| Compound | System | Functional | Remark | Transition-state energy relative to the isolated neutral passivated site and gas-phase NH$_{3}$ [eV] | Relative energy of the final state (zero = neutral passivated site alone + NH$_{3}$ gas) [eV] |
|---|---|---|---|---|---|
| Si dangling bond (three C back-bonds) near the nitrided SiO$_{2}$/4H-SiC(0001) and (000-1) interfaces | 0.7 Å into the 4H-SiC from interface 1, the Si face, (0001), of 4H-SiC against nitrided SiO2, total charge 0, reaction: Si-H + NH3 → Si-NH2 + H2 | HISS | one path at one site in one model; an end point may not be fully relaxed; not checked against measurements | 1.75 | 1.42 |